DFT results

Calculations on hexagonal ZrSiC2 (P63mc) with r2SCAN meta-GGA yield a hole conductivity effective mass (directional harmonic mean) of 0.291 m₀.
With SevenNet-0 (machine-learned potential), we obtain for orthorhombic Nb2W2CN2 (Imm2) a lowest optical phonon frequency at Γ (imaginary shown as negative) of 62.37 cm-1.
With DFT (PBEsol), we obtain for orthorhombic W2Si3C5 (Imm2) (-3% uniaxial deformation along [010]) a D(E) averaged from about 0.2 eV below to about 0.2 eV above EF of 0.410 states/eV per atom, an E(ε) − E(0) of 9.759 meV per atom and a tension-positive uniaxial stress of -8.997 GPa.
With r2SCAN meta-GGA, we obtain for rhombohedral BaAu4Sb2 (R-3m) an atomic volume of 24.7 Å³/atom.
With r2SCAN meta-GGA, we obtain for BaAg2AlS4 (I-42m) a computed band gap Eg of 0.00 eV.
Calculations on VNi7Ge2 (I4/mmm) (at 2 GPa) with DFT (PBEsol) yield an atomic volume of 12.0 Å³/atom.
Calculations on In2AlGaSe6 (P1) (+0.75% uniaxial strain along [001]) with HSE06 hybrid DFT yield an a-axis lattice constant of 6.969 Å, a unit-cell edge length b of 6.984 Å, a c-axis lattice parameter of 7.060 Å, a crystal density of 4.793 g/cm3, an average nearest-neighbor distance of 2.413 Å and a d_min(Se–first shell) of 2.321 Å.
In the lab, U3O8 (alpha) shows a formation enthalpy of -3574.8 kJ/mol (298 K). With BEEF-vdW, we obtain for beta-U3O8 (remark: doubtful: it includes the strain energy of another functional's geometry) an enthalpy of formation of -3.25 eV atom⁻¹.